DFT results

crystal & space group & functional & bulk elastic modulus [GPa] & experiment \\
\hline
hexagonal TaNb$_5$N$_6$ & P$\bar{6}$, no. 174 & MACE-MPA-0 (machine-learned potential) & 329 & - \\
rhombohedral Cd$_3$HgSTe$_3$ & R3m, no. 160 & PET-OMat-S+D3(BJ) (machine-learned potential) & 36 & - \\
orthorhombic TaW$_2$Mo & Cmm2, no. 35 & DFT (PBEsol) & 284 & - \\
gold (Au) & - & DFT (PBEsol) & 176 & bulk modulus 171 GPa (fcc, 298 K, from elastic constants) \\
monoclinic Hf$_3$TiS$_8$ & P2/m, no. 10 & PET-MAD-S 1.6+D3(BJ) (machine-learned potential) & 39 & - \\
Al3GaSb4 & P-43m & PET-OMat-S (machine-learned potential) & 49 & - \\
tetragonal ZnCdO$_2$ & P$\bar{4}$m2, no. 115 & SevenNet-l3i5 (machine-learned potential) & 114 & - \\
rhombohedral Co$_2$Ni$_3$Cu$_2$ & R3m, no. 160 & EAM (force field) & 155 & - \\
Na2TaNbO6 & P4/m & DFT (PBE) & 135 & - \\
tetragonal Co$_3$Pd$_2$ & I4/mmm, no. 139 & MEAM (force field) & 258 & - \\
RuNiSi2 & Pmn21 & DFT (PBEsol) & 213 & - \\
orthorhombic CuNiSn$_8$ & C222, no. 21 & PET-OMat-S (machine-learned potential) & 43 & - \\